Calculated properties

ZrSn<sub>3</sub>S<sub>5</sub>BrTe<sub>2</sub> in P1, pair arrangement: intermediate by HSE12 (remark: doubtful: it includes the strain energy of another functional's geometry) -> E(pair) − E(isolated defects) -0.425 eV